Simulation summary

According to r²SCAN, triclinic AgBe₃AlTe₅ (#1) has an electronic permittivity by r2SCAN of 7.40.
According to r²SCANh, HgTiO3 (R-3) (remark: without LO-TO splitting) has a top optical phonon of 682 cm⁻¹.
According to Boltzmann equation in PET-MAD, on a structure that the potential relaxed and DFT didn't, tetragonal ScTiSbO₆ (#102) (temperature: 300, grain: 20) has a mean lattice thermal conductivity in grains of 20 nm at 300 K by the Boltzmann equation in a learned potential of 5.16 W/(m K).
According to Boltzmann equation in r²SCAN, with Zn's mass set to 9, tetragonal ZnBe₄Se₅ (#119) (temperature: 300, grain: 20, mass of: Zn, mass: 9.0) has a mean lattice thermal conductivity at 300 K by the Boltzmann equation in r2SCAN, with one element's mass changed of 54.18 W/(m K), a lattice thermal conductivity in its best direction at 300 K by the Boltzmann equation in r2SCAN, with one element's mass changed of 62.95 W/(m K), a lattice thermal conductivity in its worst direction at 300 K by the Boltzmann equation in r2SCAN, with one element's mass changed of 36.65 W/(m K), a ratio of the best direction's lattice thermal conductivity to the worst's at 300 K by the Boltzmann equation in r2SCAN, with one element's mass changed of 1.72, a mean lattice thermal conductivity with one isotope of each element at 300 K by the Boltzmann equation in r2SCAN, with one element's mass changed of 89.12 W/(m K) and a mean width of the phonons, as a share of their frequency, at 300 K by the Boltzmann equation in r2SCAN, with one element's mass changed of 0.33 %.
At the r²SCAN level, the (101̄1) surface plane of hexagonal Ti₅Si₃ (#193) shows a work function of 3.55 eV. In the lab, Ti5Si3 (P63/mcm) shows a work function of 3.71 eV.
According to HSE, columbite TiO₂ has a static permittivity of 67.1. In experiments on TiO2 (phase not stated), the static permittivity is 100 (same at 1 MHz).
According to r²SCANh, NaBiNb4O4F16 (C2) has a calculated band gap with spin-orbit coupling of 5.16 eV, a density of 4.17 g/cm³ and an energy above competing phases of 42 meV/atom.
According to a learned potential, Reuss's bound at 300 K, on a structure that the potential relaxed and DFT didn't, tetragonal HfGeO₄ (#88) has a Reuss bulk modulus at 300 K by a learned potential of 240.0 GPa. As measured, HfGeO4 (I41/a) has a bulk modulus of 242 GPa.
According to r²SCAN, ZnAl10O16 (R3m) has a volume of 9.3 Å³ per atom.
According to r²SCAN+U+rVV10, KMnZrF7 (C2/m) has an energy of formation of -3.58 eV per atom.
According to r²SCAN+rVV10, trigonal LiGaGe₂Si₅As₂ (#157) has a volume of 21.2 Å³ per atom.
At the r²SCAN+rVV10 level, orthorhombic AgAlSe₂ (#19) shows an energy of formation of -0.70 eV per atom.